interstitial H near the interface of amorphous Al2O3 on amorphous InGaZn4O7, 3.9 Å into the amorphous InGaZn4O7 from interface 2, bonded to 1 O at charge +1, bonded to 1 In + 1 Zn at charge -1 by TASK (remark: one site in one model; shallow levels aren't counted; includes a wider rearrangement of the stack; its depth differs with its charge) → stable charge across the gap of amorphous InGaZn4O7 1 e
interstitial H near the interface of amorphous HfO2 on amorphous InGaZn4O7, 1.1 Å into the amorphous InGaZn4O7 from interface 1, bonded to 1 O at charge +1, bonded to 1 Hf + 1 Zn at charge -1 by HSE06 (remark: one site in one model; shallow levels aren't counted) → stable charge across the gap of amorphous InGaZn4O7 1 e